Computed values

Formula & System & Functional & Remark & Weakening of adsorption relative to the clean surface (positive if weaker) [eV] \\
\hline
MoCl5 adsorbed on Mo(110) precovered with 7.1 CH3 per nm² & 1.12 nm² cell & RPBE//rev-vdW-DF2 & the same calculation in rev-vdW-DF2 missed its lab check on clean surfaces; the layer rearranges into a higher form than its reference, and a lower one may exist; an adsorbed state may be short-lived; it may split as it lands & 5.33 \\
Al(dmap) adsorbed on Al-terminated θ-CuAl2(001) precovered with 2.7 dmap per nm² & 1.83 nm² cell, dmap: 1-dimethylamino-2-propoxide & rev-vdW-DF2 & this method missed its lab check on clean surfaces; the surface itself rearranges; the search may have missed a lower arrangement of the layer; the clean surface's cell may differ in width; it binds differently on the clean surface & 2.02 \\
H2 on C2H5-precovered Ru(0001) (3.9 C2H5/nm²) & surface cell area 1.02 nm² & r²SCAN+rVV10//rev-vdW-DF2 & the same calculation in rev-vdW-DF2 missed its lab check on clean surfaces; an adsorbed state may be short-lived; it may split as it lands & 0.06 \\
RhCp(CO)2 adsorbed on Rh(111) precovered with 5.1 H per nm² & surface cell area 1.57 nm² & RPBE//rev-vdW-DF2 & the same calculation in rev-vdW-DF2 missed its lab check on clean surfaces; it may split as it lands & 0.09 \\
atomic H adsorbed on Al/Ni-terminated NiAl(110) precovered with 1.8 Ni(Cp) per nm² & 1.64 nm² cell & r²SCAN+rVV10//rev-vdW-DF2 & the same calculation in rev-vdW-DF2 missed its lab check on clean surfaces; the clean surface's cell may differ in width & -0.09 \\
H/Ir(111) (EtCp precoverage 2.5 nm⁻²) & surface cell area 1.61 nm² & r²SCAN+rVV10//rev-vdW-DF2 & the same calculation in rev-vdW-DF2 missed its lab check on clean surfaces; the clean surface's cell may differ in width & 0.06 \\
Ti(C6H6) adsorbed on the Si-terminated C54-TiSi2(111) surface precovered with 17.6 Si atoms/nm² & surface cell area 1.82 nm² & RPBE//rev-vdW-DF2 & the same calculation in rev-vdW-DF2 missed its lab check on clean surfaces; the surface itself rearranges; the layer rearranges into a lower form than its reference; an adsorbed state may be short-lived; the layer is metastable; the clean surface's cell may differ in width & 0.29 \\
adsorbed Al(CH3)3 on the Al-terminated (100) surface of RuAl at a preadsorbed Al coverage of 14.9 atoms nm⁻² & surface cell area 1.07 nm² & optB88-vdW//rev-vdW-DF2 & the same calculation in rev-vdW-DF2 missed its lab check on clean surfaces; an adsorbed state may be short-lived; the layer is metastable; it binds differently on the clean surface & 0.82 \\
SiCl2SiCl3 adsorbed on Si-terminated CoSi2(111) precovered with 2.0 Co(Cp) per nm² & surface cell area 1.49 nm² & rev-vdW-DF2 & this method missed its lab check on clean surfaces; the clean surface's cell may differ in width & -0.36 \\
SiHI2 adsorbed on Si-terminated tetragonal MoSi2(112) precovered with 12.1 O per nm² & 1.24 nm² cell & optB88-vdW//rev-vdW-DF2 & the same calculation in rev-vdW-DF2 missed its lab check on clean surfaces; the surface itself rearranges; an adsorbed state may be short-lived; the layer has a lower arrangement that the search missed; may include a further rebuilding of the surface & 0.46 \\
Co(acac)2 adsorbed on Al/Co-terminated CoAl(110) precovered with 5.0 CH3 per nm² & 1.6 nm² cell, acac: acetylacetonate & rev-vdW-DF2 & this method missed its lab check on clean surfaces; it binds differently on the clean surface & 1.71 \\